We ran r2SCAN with spin–orbit coupling on In2Bi [P63/mmc] (r2SCAN structure) (remark: without dispersion, so weakly bound layers or chains may lie too far apart) and found that its ρ₀λ product along a (constant mean free path approximation) is 16.4 ×10⁻¹⁶ Ω m², its c-axis ρ₀λ figure of merit in the constant-mean-free-path approximation is 14.1 ×10⁻¹⁶ Ω m² and its product of bulk resistivity and electron mean free path ρ_0λ (constant λ, conductivity averaged over directions) is 15.6 ×10⁻¹⁶ Ω m².
We ran r²SCAN on ScZn2 [P63/mmc] (r2SCAN structure) and found that its ρ₀λ product along a (constant mean free path approximation) is 13.4 ×10⁻¹⁶ Ω m², its c-axis ρ₀λ figure of merit in the constant-mean-free-path approximation is 17.8 ×10⁻¹⁶ Ω m² and its product of bulk resistivity and electron mean free path ρ_0λ (constant λ, conductivity averaged over directions) is 14.6 ×10⁻¹⁶ Ω m².
We ran RPBE on cubic MgCu₄In [F4̄3m] (remark: not checked against measurements) and found that its ρ₀λ product (constant mean free path approximation) is 8.69 ×10⁻¹⁶ Ω m².
When LuCuSn [P63mc] (r2SCAN structure) is calculated with r²SCAN, the ρ₀λ product along a (constant mean free path approximation) is 46.5 ×10⁻¹⁶ Ω m², the c-axis ρ₀λ figure of merit in the constant-mean-free-path approximation is 110 ×10⁻¹⁶ Ω m² and the product of bulk resistivity and electron mean free path ρ_0λ (constant λ, conductivity averaged over directions) is 57.5 ×10⁻¹⁶ Ω m².